First-principles data

We ran DFT (r2SCAN) on Sr3Zn4In2 (C2/m, no. 12) (remark: metallic, and in good metals electrons carry most of the heat) and found that its bulk over shear modulus is 1.78, its longitudinal sound speed is 3.60 km/s, its transverse sound speed is 2.04 km/s, its mean sound speed is 2.27 km/s, its Debye temperature is 227 K and its minimum lattice thermal conductivity is 0.48 W/(m K).